DFT results

formula	system	method	remark	result
Cu2O(100) with 5.6 bridging OH/nm² (model of native copper oxide)	HfI4 adsorbed, surface cell area 1.43 nm²	r2SCAN+rVV10	includes a rearrangement of the surface	shortest Hf–O distance between the molecule and the surface (Hf in the molecule, O in the surface) 1.92 Å; shortest I–Cu distance between the molecule and the surface (I in the molecule, Cu in the surface) 2.54 Å; Δd_max(Hf–I)/d_0 upon adsorption 13 %; net Bader charge of the adsorbed molecule 0.04 e
hexagonal BN	rhenium-on-boron substitution	G₀W₀@r2SCAN + r2SCAN+rVV10 relaxation energies	spin-orbit coupling matters here, and is left out; less sure for a partly filled d or f shell; the host's gap may be too narrow; not converged with the cell's size; not checked against measurements	(+1/0) thermodynamic transition level above the valence band edge 2.62 eV; (0/-1) thermodynamic transition level above the valence band edge 4.26 eV; (-1/-2) thermodynamic transition level above the valence band edge 5.53 eV
In2O3 in the amorphous state	O atom (of a hydroxyl; neighbours In at 2.18 Å (which has 6 O), In at 2.23 Å (5 O), In at 2.36 Å (6 O); H at 0.984 Å; 0.98 Å from the defect) at interstitial H (charge +1; as a hydroxyl; nearest metals In at 2.5 Å, In at 2.6 Å, In at 2.9 Å, In at 3.1 Å and In at 3.3 Å), broadening width 1 eV, energies corrected to reproduce the experimental peak in ZnO	r2SCAN with half a core hole	not checked against measurements; a learned potential made the glass; the structure isn't a minimum in HSE06	absolute height of the 1st of 2 peaks in the oxygen K-edge absorption spectrum 0.93 Mb; σ_peak (O K-edge, 2nd of 2 peaks) 1.57 Mb
InGaZnO4 quenched into the amorphous state at 3 K ps⁻¹	Ga atom (bonded to 4 O at 1.82 to 1.91 Å), undefected host, quenched structure no. 7	HSE06 on r2SCAN geometries	such values missed their lab check; a learned potential made the glass	⁷¹Ga C_Q 14.5 MHz
SiMe3(OH) adsorbed on bare α-Al2O3(0001)	coverage 0.73 per nm², reacted: split into SiC2H7O (on Al and O) and CH3 (on Al), 1 Si-C bond opened	ωB97M-V//r2SCAN+rVV10	not checked against measurements; other products may be lower	reactive adsorption energy E_ads vs. gas-phase adsorbate (more negative = stronger binding) -2.12 eV
the gas-phase dissociative electron attachment e⁻ + RuClBr3 → RuBr3 + Cl⁻	-	PBE0-D3(BJ)//ωB97X-D3(BJ)	not checked against measurements	thermodynamic energy threshold E_thr at 0 K -1.00 eV
additional C atom in a-Ti42Si8N50	mean value for the set of cells	r²SCAN	not checked against measurements; the glass itself settled at a saddle, which makes this unsure; a site's energy may be too low, if the glass itself settled; a learned potential made the glass	zero-point correction to the activation energy of diffusion -0.03 eV
MoO2(CH3)I on Mo(110)	-	r2SCAN+rVV10//rev-vdW-DF2	the same calculation in rev-vdW-DF2 missed its lab check	E_form (ref. Mo(s), CH4(g), HI(g), H2O(g), H2(g)) -4.56 eV